Calculated properties

Calculations on K3Ru2O8 in R-3m with r2SCAN meta-GGA yield an E_f of -1.4 eV per atom.
With r2SCAN meta-GGA, we obtain for Li2Lu4O7 in C2/c an E_f of -3.4 eV per atom.
With r2SCAN meta-GGA, we obtain for Zn2Fe2S5 in P1 an E_f of -0.7 eV per atom.
Calculations on ordered CrTa0.5Nb0.5O4 in Imm2 with r2SCAN meta-GGA yield an E_f of -2.8 eV per atom.